{"compound": "tetragonal SnNi4La2Sb3", "space_group": "P-4m2, no. 115", "method": "r2SCAN", "interband ε_2 at 3 eV": 11, "interband ε_2 at 5 eV": 9.1}
{"compound": "monoclinic Pb2Cd2Rb3Cs", "space_group": "Pm, no. 6", "method": "r2SCAN", "theoretical minimum vertical band gap in the presence of SOC [eV]": 0.50}